* thermal ALD of Ru on Ru(0001) from Ru(CH2CHCHCH2)(CO)3, then N2H4, doses: 10 Pa for 2 s then 100 Pa for 10 s, with 5 s purges: a mean-field microkinetic model on rev-vdW-DF2 (worse than guessing on published processes) (remark: this model missed its lab check; the precursor already loosens a ligand as it lands; the model has no sink for the precursor's carbon, so any that stays limits growth; no growth of Ru, with solid C favoured; that may be false, as this functional puts deposition too far uphill) net Ru growth per cycle (100 °C) 0.00 atoms/nm², net Ru growth per cycle (200 °C) 0.00 atoms/nm², net Ru growth per cycle (300 °C) 0.00 atoms/nm²
* thermal ALD of RuSi on Ru/Si-terminated CsCl-type RuSi(110) from Ru(tmm)(CO)3, then SiH3Cl, doses: 10 Pa for 2 s then 100 Pa for 10 s, with 5 s purges, tmm: trimethylenemethane: a mean-field microkinetic model on RPBE//rev-vdW-DF2 (worse than guessing on published processes) (remark: this model missed its lab check; the model has no sink for the precursor's carbon, so any that stays limits growth; saturation is unsure, as dense layers rebuild the surface; no growth of RuSi; that may be false, as this functional puts deposition too far uphill) net Ru growth per cycle (100 °C) 0.00 atoms/nm², net Si growth per cycle (100 °C) 0.00 atoms/nm², net Ru growth per cycle (200 °C) 0.00 atoms/nm², net Si growth per cycle (200 °C) 0.00 atoms/nm², net Ru growth per cycle (300 °C) 0.00 atoms/nm², net Si growth per cycle (300 °C) 0.00 atoms/nm²